monoclinic HfO₂, Be_Hf center, charge -1, spin 1/2, about C1 symmetry, nucleus: Hf with 7 O at 2.02 to 2.25 Å, 4.23 Å from the atom with the most spin | PBEsol on HSE06 geometries (remark: this charge is never the stable one; the isotropic part lacks core polarization) | Hf-177 isotropic HFCC 24.8 MHz | ¹⁷⁷Hf anisotropic hyperfine parameter b (A∥ = a + 2b) 5.79 MHz
HfZrO₄ (space group #7), Ti_Hf-Hᵢ associate, polar orthorhombic phase, Hf and Zr in alternate (001) planes, charge 0, spin 1/2, about C1 symmetry, nucleus: Hf with 7 O at 2.02 to 2.26 Å, 3.99 Å from the atom with the most spin | r2SCAN on HSE06 geometries (remark: hardly checked against measurements for such a metal; the isotropic part lacks core polarization) | Hf-177 isotropic HFCC 1.47 MHz | ¹⁷⁷Hf anisotropic hyperfine parameter b (A∥ = a + 2b) 0.13 MHz